r²SCAN+D4 gives a neutral aluminum vacancy defect (site 5 of 6) in Al$_{6}$PAs$_{3}$Sb$_{2}$ (No. 156) (48-atom cell, from the pure elements) (remark: doubtful) a formation energy E$_{f}$ of 3.49 eV.
r2SCAN predicts that LiNiF$_{3}$ (No. 148) has a calculated widest DOS gap near the Fermi level E$_{F}$ of 3.349 eV and a calculated highest occupied to lowest unoccupied eigenvalue gap of 3.349 eV.